First-principles data

NaScSnO4 in Pmc21 by LDA -> net magnetic moment 0.0 μB per atom
rhombohedral WTe2 (tungsten ditelluride) in R3m, rhombohedral by r2SCAN+rVV10 -> net magnetic moment 0.0 μB per atom
Nb2S in P63/mmc by r2SCAN+D4 -> net magnetic moment 0.0 μB per atom
cubic NiRh3 in Pm-3m, cubic by r²SCAN -> net magnetic moment 0.7 μB per atom
Mn5Sc3Ti4O16 in P1 by r2SCAN+U -> net magnetic moment 0.4 μB per atom
GaAl2Sb3 in Pmn21 by r2SCAN+rVV10 -> net magnetic moment 0.0 μB per atom
cubic Cd3S2Cl2 in I2_13, cubic by r2SCAN+rVV10 -> net magnetic moment 0.0 μB per atom
orthorhombic SrLaRu2O6 in Pmn2_1, orthorhombic by r²SCAN -> net magnetic moment 0.3 μB per atom